tetragonal O2RbSc [P4/nmm]; r²SCAN; minimum optical phonon frequency ω_min at the Γ point (imaginary modes negative): 74.89 1/cm; lattice thermal conductivity (κ_xx + κ_yy + κ_zz)/3 at 300 K: 5.620 W/m-K; 300 K lattice thermal conductivity (LTC) transverse to the c axis: 6.785 W/m-K; κ_L along the c axis at 300 K: 3.289 W/m-K; average κ_L at 300 K (isotopically pure): 5.646 W/m-K
tetradymite-type Sb2SeTe2 [R-3m], under +4.5% shear between [1-100] and [0001]; optPBE-vdW; minimum optical phonon frequency ω_min at the Γ point (imaginary modes negative): 40.49 1/cm
cubic Cl3MgRb [Pm-3m]; WC; minimum optical phonon frequency ω_min at the Γ point (imaginary modes negative): 53.20 1/cm
trigonal Al2Fe7 [P-3m1], at 9 GPa; r²SCAN; minimum optical phonon frequency ω_min at the Γ point (imaginary modes negative): 135.7 1/cm
NiAs-type TiSe [P63/mmc], -2% biaxial strain in the (11-20) plane; PBEsol; minimum optical phonon frequency ω_min at the Γ point (imaginary modes negative): 181.3 1/cm
trigonal HfSe3TeZr [P3m1], [1-100] axis strained uniaxially by -2.25%; r²SCAN+D3(BJ); minimum optical phonon frequency ω_min at the Γ point (imaginary modes negative): 21.48 1/cm
rhombohedral BiIn2P [R3m], fixed In2PSb cell; r²SCAN; minimum optical phonon frequency ω_min at the Γ point (imaginary modes negative): 15.61 1/cm
Ba2TaO4 [I4/mmm], at 2 GPa; HSE06; minimum optical phonon frequency ω_min at the Γ point (imaginary modes negative): 89.26 1/cm